Simulation summary

| crystal | symmetry | case | functional | remark | result | measured |
|---|---|---|---|---|---|---|
| SiS2 | - | nanosheet, constrained to the GeS2 lattice | HSEsol | - | calculated direct band gap 3.158 eV | - |
| ZrTiVN3 | P-3m1 | P-3m1 order with 0% unlike pairs | GGA-PBE | - | mean atomic volume 10.1 Å³/atom | - |
| Y2InGaO6 | P-6m2, #187 | external pressure of 3 GPa | GW (G0W0@PBEsol) | - | calculated direct band gap 4.047 eV | - |
| Ba2ZrSnO6 | P4/mmm | - | GGA-PBE | doubtful: it includes the strain energy of another functional's geometry | enthalpy of formation -2.68 eV/atom | - |
| TlLiNiF4 | I4mm | - | GGA-PBEsol | - | magnetic moment per atom 0.29 μ_B/atom | - |
| ordered NiSi0.25Ge0.75 | Pm, #6 | - | r²SCAN | - | electronic density of states near the Fermi level (within about 0.2 eV) 0.293 states/eV per atom | - |
| Sn3GeSi2N8 | Pm, #6 | - | HSE06@PBE | - | calculated band gap E_g 2.49 eV | - |
| Ba2SbVO6 | P4/mmm, #123 | FM spin arrangement | LDA+U | doubtful: the average over energy may be far from the value at the Fermi level itself, and can even change the other way | electronic density of states near the Fermi level (within about 0.4 eV) 0.175 states/eV per atom | - |
| NiB | Cmcm, #63 | - | GGA-PBE | - | electronic density of states near the Fermi level (within about 0.2 eV) 0.281 states/eV per atom; average electron speed at the Fermi level 4.834 10⁵ m/s | - |
| MnFe2Ni9 | Cmmm | - | GGA-PBEsol | - | unit-cell edge length a 4.948 Å; lattice constant b 14.84 Å; cell parameter along the c axis 3.495 Å; ρ 8.995 g cm⁻³; average nearest-neighbor distance 2.456 Å; shortest Mn–neighbor distance in the first coordination shell 2.474 Å | - |
| NaMn7O7F | P3m1 | -0.8% uniaxial strain along [0001] | GGA-PBEsol | not the ground state | maximum spin magnetic moment on a single atom 4.456 μ_B | - |
| ordered AlP0.5As0.5 | P-4m2, #115 | applied [100]–[001] shear of +4.5% | GGA-PBE | without LO-TO splitting | highest optical phonon frequency at Γ 408 cm-1 | - |
| ZrGeSi2O8 | P3m1, #156 | - | r²SCAN | - | m_e* 0.71 m_e | - |
| Mn6PtGe2O9 | Fm-3m, #225 | - | r²SCAN | - | maximum spin magnetic moment on a single atom 4.440 μ_B | - |
| ordered GeS0.5Te0.5 | P4/mmm, #123 | - | CHGNet 0.3.0 (machine-learned potential) | - | mean atomic volume 24.0 Å³/atom | - |
| LiBiV2O7 | C2, #5 | uniaxially strained by +1.6% along [001] | GGA-PBEsol | - | unit-cell edge length a 7.080 Å; lattice constant b 8.682 Å; cell parameter along the c axis 4.996 Å; ρ 4.708 g cm⁻³; average nearest-neighbor distance 1.791 Å; shortest Bi–neighbor distance in the first coordination shell 2.218 Å | - |
| ZrNCl | - | sheet | PBE0@PBE | - | calculated band gap E_g 3.82 eV | - |
| MoV3O8 | C2/m, #12 | under biaxial strain of +1.5% in the (001) plane | SevenNet-l3i5 (machine-learned potential) | - | strain energy 3.082 meV atom⁻¹; average in-plane stress (tensile positive) 3.043 GPa | - |
| BaSnF4 | P4/nmm | - | PBE+D3(BJ) | - | calculated direct band gap 3.591 eV | - |
| CoCu | P63/mmc, #194 | - | GGA-PBEsol | - | magnetic moment per atom 0.77 μ_B/atom | - |
| monoclinic NiP2 | C2/c | - | GGA-PBEsol | - | enthalpy of formation -0.43 eV/atom | formation enthalpy = -129.3 kJ/mol (298 K, relative to white phosphorus) |
| Pb2CGe | Cm | - | r²SCAN | - | enthalpy of formation 0.87 eV/atom | - |
| Ca3Ga | Fm-3m, #225 | - | GGA-PBEsol | without LO-TO splitting | highest optical phonon frequency at Γ 191 cm-1 | - |
| Ni4MgGe | P-6m2, #187 | external pressure of 15 GPa | r²SCAN | - | electronic density of states near the Fermi level (within about 0.2 eV) 0.562 states/eV per atom | - |
| SnO2 | P63mc | - | PBE+D3(BJ) | - | C33 37.04 GPa; C44 19.77 GPa | - |
| scheelite-type PbWO4 | I41/a, #88 | external pressure of 6 GPa | GGA-PBE | - | hole eff. mass (directional harmonic avg.) 1.371 m_e | - |
| MoReSe4 | - | nanosheet | GGA-PBE | - | unit-cell edge length a 3.245 Å; lattice constant b 5.779 Å; average nearest-neighbor distance 2.523 Å; thickness between the outermost atoms 3.578 Å; shortest Mo–neighbor distance in the first coordination shell 2.542 Å; maximum first-shell Mo–neighbour separation r_max 2.606 Å | - |
| zinc-blende TaC | - | applied [001]–[110] shear of +6.75% | GGA-PBE | - | calculated band gap E_g 0.00 eV | - |
| In2GaAlS6 | Cm, #8 | - | MACE-MPA-0 (machine-learned potential) | without LO-TO splitting | highest optical phonon frequency at Γ 353 cm-1 | - |
| CuAlTi2O6 | R3 | +1.2% biaxial strain in the (0001) plane | r²SCAN | doubtful | static dielectric constant ε_0 28.0 | - |
| Li2Ag4O3 | P-3m1, #164 | external pressure of 8 GPa | SevenNet-0 (machine-learned potential) | - | mean atomic volume 12.4 Å³/atom | - |
| Cd2Zn8S8TeSe | Pm, #6 | uniaxially strained by -1.5% along [100] | HSE06@PBE | - | calculated band gap E_g 1.63 eV | - |